Calculated properties

amorphous Ga-Zn oxide (Ga:Zn = 2:1), O atom (bonded to 2 Ga and 1 Zn at 1.80 to 2.10 Å) (the higher in coupling of 2 such), defect-free, quenched sample 7 by HSE06 on r2SCAN geometries (remark: such values missed their lab check; a learned potential made the glass) => ¹⁷O quadrupole coupling constant (C_Q) 5.18 MHz
a-GaZnO (Ga:Zn = 1:2), O atom (bonded to 1 Ga and 2 Zn; 2.94 Å from the defect) at interstitial H (charge -1; as H on metal; nearest metals Zn at 1.7 Å, Ga at 1.7 Å, Ga at 2.7 Å, Zn at 2.8 Å and Zn at 3.1 Å) by HSE06 on r2SCAN geometries (remark: such values missed their lab check; a learned potential made the glass; usually not the lowest form at this charge) => ¹⁷O quadrupole coupling constant (C_Q) 4.23 MHz
amorphous mixed oxide of indium, gallium and zinc in the atomic proportions 3:2:1, O atom (bonded to 3 In and 1 Ga; 2.94 Å from the defect) at interstitial H (charge -1; as H on metal; nearest metals In at 1.8 Å, Ga at 2.5 Å, Zn at 2.7 Å, In at 3.0 Å and Ga at 3.1 Å) by LAK on r2SCAN geometries (remark: such values missed their lab check; a learned potential made the glass; usually not the lowest form at this charge) => ¹⁷O quadrupole coupling constant (C_Q) 1.04 MHz
a-InGaO (In:Ga = 1:1), O atom (bonded to 1 In and 2 Ga; 3.01 Å from the defect) at an O vacancy (charge 0; the missing O was bonded to 1 In and 2 Ga; nearest metals Ga at 1.5 Å, Ga at 1.7 Å, In at 2.3 Å, In at 3.5 Å and In at 3.6 Å) by HSE06 on r2SCAN geometries (remark: such values missed their lab check; a learned potential made the glass) => ¹⁷O quadrupole coupling constant (C_Q) 6.10 MHz
a-InZnO (In:Zn = 2:1), O atom (bonded to 3 In and 1 Zn at 1.93 to 2.30 Å), sample 8, generated by quenching, no defect introduced by HSE06 on r2SCAN geometries (remark: such values missed their lab check; a learned potential made the glass) => ¹⁷O quadrupole coupling constant (C_Q) -1.69 MHz
a-InZnO (In:Zn = 1:1), O atom (bonded to 2 In and 2 Zn at 1.85 to 2.36 Å), sample 7, generated by quenching, no defect introduced by r²SCAN (remark: such values missed their lab check; a learned potential made the glass) => ¹⁷O quadrupole coupling constant (C_Q) 2.65 MHz, EFG tensor asymmetry 0.65
amorphous mixed oxide of indium, gallium and zinc in the atomic proportions 1:1:4, O atom (bonded to 4 Zn at 1.95 to 2.02 Å), sample 5, generated by quenching, no defect introduced by r²SCAN (remark: such values missed their lab check; a learned potential made the glass; the sign means little, as η is near 1) => ¹⁷O quadrupole coupling constant (C_Q) 1.71 MHz, EFG tensor asymmetry 0.91
a-InZnO (In:Zn = 1:2), O atom (bonded to 1 In and 4 Zn; to 1 In and 3 Zn without the defect; 3.03 Å from the defect) at an O vacancy holding one H (charge -1; as H on metal; the missing O was bonded to 4 Zn; nearest metals Zn at 1.7 Å, Zn at 1.8 Å, Zn at 2.3 Å, Zn at 3.2 Å and Zn at 3.4 Å) by HSE06 on r2SCAN geometries (remark: such values missed their lab check; a learned potential made the glass; it may ionize in a larger cell; metals trap two of the electrons, and in HSE06 such forms are almost never as stable as charge +1; includes a lasting rearrangement of the glass) => ¹⁷O quadrupole coupling constant (C_Q) -3.46 MHz
amorphous In-Ga oxide (In:Ga = 2:1), O atom (bonded to 3 In at 2.07 to 2.12 Å), defect-free, quenched sample 3 by r²SCAN (remark: such values missed their lab check; a learned potential made the glass) => ¹⁷O quadrupole coupling constant (C_Q) 6.32 MHz, EFG tensor asymmetry 0.07
amorphous In-Zn oxide (In:Zn = 1:5), O atom (bonded to 2 In and 2 Zn at 1.96 to 2.24 Å), defect-free, quenched sample 3 by r²SCAN (remark: such values missed their lab check; a learned potential made the glass) => ¹⁷O quadrupole coupling constant (C_Q) 2.46 MHz, EFG tensor asymmetry 0.33
amorphous mixed oxide of indium, gallium and zinc in the atomic proportions 3:1:1, O atom (bonded to 3 In and 1 Zn at 2.04 to 2.16 Å), sample 7, generated by quenching, no defect introduced by r²SCAN (remark: such values missed their lab check; a learned potential made the glass) => ¹⁷O quadrupole coupling constant (C_Q) 2.76 MHz, EFG tensor asymmetry 0.42
a-GaZnO (Ga:Zn = 5:1), O atom (bonded to 2 Ga and 1 Zn; to 3 Ga and 1 Zn without the defect; 3.12 Å from the defect) at an O vacancy (charge 0; the missing O was bonded to 3 Ga; nearest metals Ga at 1.5 Å, Ga at 1.8 Å, Ga at 2.4 Å, Zn at 3.2 Å and Ga at 3.5 Å) by r²SCAN (remark: such values missed their lab check; a learned potential made the glass) => ¹⁷O quadrupole coupling constant (C_Q) 5.95 MHz, EFG tensor asymmetry 0.36
amorphous In-Ga-Zn oxide (In:Ga:Zn = 10:1:1), O atom (bonded to 4 In; 3.00 Å from the defect) at interstitial H (charge -1; as a hydroxyl; nearest metals In at 2.7 Å, In at 2.8 Å, Zn at 2.9 Å, In at 3.2 Å and In at 3.3 Å) by HSE06 on r2SCAN geometries (remark: such values missed their lab check; a learned potential made the glass; it may ionize in a larger cell; metals trap two of the electrons, and in HSE06 such forms are almost never as stable as charge +1) => ¹⁷O quadrupole coupling constant (C_Q) 2.91 MHz
a-InZnO (In:Zn = 5:1), O atom (bonded to 2 In and 2 Zn; 3.20 Å from the defect) at interstitial H (charge -1; as a hydroxyl; nearest metals Zn at 2.4 Å, Zn at 2.4 Å, Zn at 2.5 Å, In at 2.5 Å and In at 3.1 Å) by r²SCAN (remark: such values missed their lab check; a learned potential made the glass; metals trap two of the electrons, and in HSE06 such forms are almost never as stable as charge +1; includes a lasting rearrangement of the glass) => ¹⁷O quadrupole coupling constant (C_Q) -2.12 MHz, EFG tensor asymmetry 0.49
amorphous mixed oxide of indium, gallium and zinc in the atomic proportions 4:1:1, O atom (bonded to 4 In at 2.19 to 2.28 Å), sample 5, generated by quenching, no defect introduced by r²SCAN (remark: such values missed their lab check; a learned potential made the glass; the sign means little, as η is near 1) => ¹⁷O quadrupole coupling constant (C_Q) 2.18 MHz, EFG tensor asymmetry 0.94
amorphous In-Ga-Zn oxide (In:Ga:Zn = 1:2:1), O atom (bonded to 1 In, 1 Ga and 1 Zn at 1.84 to 2.15 Å), defect-free, quenched sample 6 by HSE06 on r2SCAN geometries (remark: such values missed their lab check; a learned potential made the glass) => ¹⁷O quadrupole coupling constant (C_Q) 4.89 MHz
a-InGaO (In:Ga = 1:2), O atom (bonded to 1 In and 2 Ga; 2.83 Å from the defect) at an O vacancy (charge +2; the missing O was bonded to 2 In and 1 Ga; nearest metals Ga at 2.2 Å, In at 2.5 Å, Ga at 2.5 Å, In at 2.9 Å and In at 3.5 Å) by HSE06 on r2SCAN geometries (remark: such values missed their lab check; a learned potential made the glass; the sign means little, as η is near 1) => ¹⁷O quadrupole coupling constant (C_Q) -4.67 MHz
amorphous Ga-Zn oxide (Ga:Zn = 1:5), O atom (bonded to 5 Zn; 3.83 Å from the defect) at an O vacancy holding one H (charge -1; as H on metal; the missing O was bonded to 4 Zn; nearest metals Zn at 1.6 Å, Zn at 1.8 Å, Zn at 1.8 Å, Zn at 2.5 Å and Zn at 3.4 Å) by r²SCAN (remark: such values missed their lab check; a learned potential made the glass; metals trap two of the electrons, and in HSE06 such forms are almost never as stable as charge +1) => ¹⁷O quadrupole coupling constant (C_Q) -1.86 MHz, EFG tensor asymmetry 0.53
amorphous mixed oxide of indium, gallium and zinc in the atomic proportions 2:3:1, O atom (bonded to 2 Ga and 1 Zn; 3.33 Å from the defect) at interstitial H (charge +1; as a hydroxyl; nearest metals Zn at 2.3 Å, Ga at 2.6 Å, In at 2.6 Å, In at 2.7 Å and Ga at 2.9 Å) by HSE06 on r2SCAN geometries (remark: such values missed their lab check; a learned potential made the glass) => ¹⁷O quadrupole coupling constant (C_Q) 4.95 MHz
amorphous mixed oxide of indium, gallium and zinc in the atomic proportions 2:1:3, O atom (bonded to 1 In and 2 Zn at 1.83 to 2.08 Å), sample 7, generated by quenching, no defect introduced by r²SCAN (remark: such values missed their lab check; a learned potential made the glass) => ¹⁷O quadrupole coupling constant (C_Q) 4.29 MHz, EFG tensor asymmetry 0.12
amorphous mixed oxide of indium, gallium and zinc in the atomic proportions 1:4:1, O atom (bonded to 2 In and 1 Zn; to 2 In, 1 Ga and 1 Zn without the defect; 2.87 Å from the defect) at an O vacancy (charge +2; the missing O was bonded to 2 Ga and 2 Zn; nearest metals Ga at 2.0 Å, Zn at 2.4 Å, Ga at 2.8 Å, Zn at 2.9 Å and Zn at 3.3 Å) by HSE06 on r2SCAN geometries (remark: such values missed their lab check; a learned potential made the glass) => ¹⁷O quadrupole coupling constant (C_Q) -2.39 MHz
a-InGaO (In:Ga = 1:5), O atom (bonded to 1 In and 2 Ga; 2.26 Å from the defect) at interstitial H (charge -1; as a hydroxyl; nearest metals Ga at 2.6 Å, Ga at 2.7 Å, Ga at 2.8 Å, Ga at 2.9 Å and Ga at 3.0 Å) by HSE06 on r2SCAN geometries (remark: such values missed their lab check; a learned potential made the glass; metals trap two of the electrons, and in HSE06 such forms are almost never as stable as charge +1; includes a lasting rearrangement of the glass) => ¹⁷O quadrupole coupling constant (C_Q) 5.03 MHz
a-GaZnO (Ga:Zn = 1:1), O atom (bonded to 3 Ga and 1 Zn; to 3 Ga without the defect; 3.27 Å from the defect) at interstitial H (charge +1; as a hydroxyl; nearest metals Zn at 2.5 Å, Ga at 2.5 Å, Zn at 2.5 Å, Zn at 2.6 Å and Ga at 2.8 Å) by HSE06 on r2SCAN geometries (remark: such values missed their lab check; a learned potential made the glass; includes a lasting rearrangement of the glass; the sign means little, as η is near 1) => ¹⁷O quadrupole coupling constant (C_Q) -3.44 MHz
amorphous mixed oxide of indium, gallium and zinc in the atomic proportions 5:1:6, O atom (bonded to 2 In, 1 Ga and 1 Zn; 2.67 Å from the defect) at an O vacancy holding one H (charge -1; as H on metal; the missing O was bonded to 2 In and 1 Ga; nearest metals Ga at 1.6 Å, In at 1.7 Å, In at 2.4 Å, Zn at 3.3 Å and Zn at 3.7 Å) by r²SCAN (remark: such values missed their lab check; a learned potential made the glass; it may ionize in a larger cell; metals trap two of the electrons, and in HSE06 such forms are almost never as stable as charge +1) => ¹⁷O quadrupole coupling constant (C_Q) 3.06 MHz, EFG tensor asymmetry 0.34
non-crystalline InGaZnO$_4$ formed by cooling at 3 kelvin per picosecond, O atom (bonded to 1 In, 1 Ga and 1 Zn; 3.04 Å from the defect) at an O vacancy holding two H (charge 0; as two H on metals; the missing O was bonded to 2 In and 2 Zn; nearest metals In at 2.0 Å, Zn at 2.0 Å, Zn at 2.2 Å, In at 2.7 Å and Ga at 3.3 Å) by HSE06 on r2SCAN geometries (remark: such values missed their lab check; a learned potential made the glass) => ¹⁷O quadrupole coupling constant (C_Q) 4.95 MHz
amorphous mixed oxide of indium, gallium and zinc in the atomic proportions 1:3:2, O atom (bonded to 2 In and 1 Ga at 1.86 to 2.15 Å), sample 8, generated by quenching, no defect introduced by HSE06 on r2SCAN geometries (remark: such values missed their lab check; a learned potential made the glass) => ¹⁷O quadrupole coupling constant (C_Q) 5.09 MHz
amorphous Ga2O3, O atom (bonded to 3 Ga; 3.29 Å from the defect) at an O vacancy holding two H (charge +2; as one H on metal and a hydroxyl; the missing O was bonded to 3 Ga; nearest metals Ga at 1.7 Å, Ga at 2.1 Å, Ga at 2.9 Å, Ga at 3.3 Å and Ga at 3.4 Å) by r²SCAN (remark: such values missed their lab check; a learned potential made the glass) => ¹⁷O quadrupole coupling constant (C_Q) 3.07 MHz, EFG tensor asymmetry 0.16
amorphous In-Zn oxide (In:Zn = 1:3), O atom (bonded to 4 Zn; 2.61 Å from the defect) at an O vacancy with one H 2.4 Å away (charge -1; as H on metal; the missing O was bonded to 1 In and 3 Zn; the metals nearest to the vacant site are In at 1.7 Å, Zn at 1.8 Å, Zn at 2.0 Å, Zn at 2.3 Å and In at 3.3 Å) by r²SCAN (remark: such values missed their lab check; a learned potential made the glass; it may ionize in a larger cell; metals trap two of the electrons, and in HSE06 such forms are almost never as stable as charge +1) => ¹⁷O quadrupole coupling constant (C_Q) -1.94 MHz, EFG tensor asymmetry 0.83
amorphous mixed oxide of indium, gallium and zinc in the atomic proportions 1:1:2, O atom (bonded to 2 In and 2 Zn; 2.94 Å from the defect) at interstitial H (charge -1; as H on metal; nearest metals Zn at 1.6 Å, Ga at 1.7 Å, Ga at 3.5 Å, In at 3.5 Å and In at 3.6 Å) by r²SCAN (remark: such values missed their lab check; a learned potential made the glass; usually not the lowest form at this charge) => ¹⁷O quadrupole coupling constant (C_Q) 1.58 MHz, EFG tensor asymmetry 0.77
a-InGaO (In:Ga = 3:1), O atom (bonded to 4 In; 2.64 Å from the defect) at an O vacancy holding one H (charge +1; as H on metal; the missing O was bonded to 3 In and 1 Ga; nearest metals In at 2.1 Å, Ga at 2.2 Å, In at 2.2 Å, In at 2.5 Å and In at 3.4 Å) by HSE06 on r2SCAN geometries (remark: such values missed their lab check; a learned potential made the glass) => ¹⁷O quadrupole coupling constant (C_Q) 2.35 MHz